Computed values

Calculations on Ag1 In1 S4 Si1 (I4̄) with an optimally tuned hybrid (PBE-based) yield a tuned share of exact exchange at short range of 30.9 % and a spread of the Wannier function that it's tuned on of 1.95 Å².
Calculations on hexagonal CsMgCl₃ with an optimally tuned hybrid (PBE-based) yield a tuned share of exact exchange at short range of 47.0 % and a spread of the Wannier function that it's tuned on of 1.69 Å².
Calculations on Bi2 O10 Se1 Te2 (C2/c) with an optimally tuned hybrid (PBE-based) yield a tuned share of exact exchange at short range of 22.2 % and a spread of the Wannier function that it's tuned on of 1.01 Å².
Calculations on In1 Nb3 O9 (P2₁) with an optimally tuned hybrid (PBE-based) yield a tuned share of exact exchange at short range of 20.7 % and a spread of the Wannier function that it's tuned on of 1.17 Å².
Calculations on Al2 Ge1 N4 Zn1 (Pmn2₁) with an optimally tuned hybrid (PBE-based) yield a tuned share of exact exchange at short range of 25.2 % and a spread of the Wannier function that it's tuned on of 1.66 Å².
With an optimally tuned hybrid (PBE-based), we obtain for perovskite KZnF₃ a tuned share of exact exchange at short range of 42.2 % and a spread of the Wannier function that it's tuned on of 0.65 Å².
With an optimally tuned hybrid (PBE-based), we obtain for wurtzite-derived MgGeN₂ a tuned share of exact exchange at short range of 24.4 % and a spread of the Wannier function that it's tuned on of 1.36 Å².
Calculations on Li1 Rb2 S4 V1 (Fddd) with an optimally tuned hybrid (PBE-based) yield a tuned share of exact exchange at short range of 27.0 % and a spread of the Wannier function that it's tuned on of 2.16 Å².
With an optimally tuned hybrid (PBE-based), we obtain for Ga1 Na1 O6 Si2 (C2/c) a tuned share of exact exchange at short range of 34.0 % and a spread of the Wannier function that it's tuned on of 0.88 Å².
Calculations on Bi1 F3 (Pnma) with an optimally tuned hybrid (PBE-based) yield a tuned share of exact exchange at short range of 35.7 % and a spread of the Wannier function that it's tuned on of 0.59 Å².
With an optimally tuned hybrid (PBE-based), we obtain for Be1 Hg1 Te2 (I4̄2d) a tuned share of exact exchange at short range of 30.2 % and a spread of the Wannier function that it's tuned on of 4.20 Å².
Calculations on Ag1 F4 Na1 (I4/mcm) with an optimally tuned hybrid (PBE-based) yield a tuned share of exact exchange at short range of 35.3 % and a spread of the Wannier function that it's tuned on of 0.55 Å².
Calculations on Pb4Zr3TiO12 (Pm) with an optimally tuned hybrid (PBE-based) yield a tuned share of exact exchange at short range of 21.5 % and a spread of the Wannier function that it's tuned on of 1.61 Å².
With an optimally tuned hybrid (PBE-based), we obtain for O3 Pb2 (P2₁/c) a tuned share of exact exchange at short range of 16.3 % and a spread of the Wannier function that it's tuned on of 1.25 Å².